transition-state theory on HSE06-D3(BJ)//r2SCAN+rVV10 run on methylated amorphous SiO2 (a model of SiOCH), with 2.8 Si-CH3 and 1.4 OH per nm², reaction O-H* + RuCp2 → O-Ru(C5H5)* + CpH (RuCp2 = bis(cyclopentadienyl)ruthenium) at a full inhibitor layer of acetic acid (bound by AcOH + OH* → C2H3O2* + H2O; 0.7 per nm²), 1.45 nm² cell, gas at 10 Pa (remark: not checked against measurements; one patch of a glass that a learned potential made; the slab may have a lower form; with estimated vibrations) finished: Arrhenius activation energy of the reaction from the adsorbed state at 250 °C = 2.60 eV, log10 of the first-order rate constant for reaction of the adsorbed species, in s⁻¹, at 250 °C = -13.1, common logarithm of the rate coefficient for the reverse process (per second) at 250 °C = 7.4, activation energy from the local Arrhenius slope for gaseous product desorption at 250 °C = 1.17 eV, common logarithm of k_des in s⁻¹ for the volatile product at 250 °C = 7.3, log10 of the reaction probability per surface collision at 250 °C = -24.5
transition-state theory on optB88-vdW//r2SCAN+rVV10 run on a-Si3N4 with an areal density of 4.3 per nm² for NH2 and 4.3 per nm² for NH, reaction N-H* + Hf(NMe2)4 → N-Hf(NMe2)3* + HNMe2 (Hf(NMe2)4 = tetrakis(dimethylamido)hafnium) at a full inhibitor layer of butylamine (bound by BuNH2 → C4H11N*; 1.7 per nm²), 1.16 nm² cell, gas at 10 Pa (remark: not checked against measurements; its edge-sharing tetrahedra may be unusually reactive; one patch of a glass that a learned potential made; the reference layer relaxed to a lower form; the slab has a lower form; with estimated vibrations) finished: Arrhenius activation energy of the reaction from the adsorbed state at 250 °C = 0.45 eV, log10 of the first-order rate constant for reaction of the adsorbed species, in s⁻¹, at 250 °C = 8.7, common logarithm of the rate coefficient for the reverse process (per second) at 250 °C = 7.0, log10 of the reaction probability per surface collision at 250 °C = -2.3